DFT results

We ran r²SCAN on Si: silicon with 1 B and 1 Sn added, and 3 Si removed, in charge state −1, structure 543c0b and found that its energy from the start is -1.07 eV.